r2SCAN predicts that Sn₂CuPtLa (P4/nmm) has an ε′(633 nm) of 1.3 and an imaginary part of the dielectric constant at a wavelength of 633 nm of 17.
r2SCAN+rVV10 shifted to the HSE06 gap gives FrCmS₂ (R3̄m) a direct absorption edge (α = 1 μm⁻¹) of 3.05 eV, a theoretical energy difference ΔE (absorption onset minus band gap) of 0.15 eV, a direct absorption edge (α = 10 μm⁻¹) of 3.47 eV, a direct-transition absorption coefficient α(589 nm) of 0.00 per μm and a limiting efficiency of a 0.5-micrometre-thick solar cell based on the direct absorption spectrum of 4.1 %.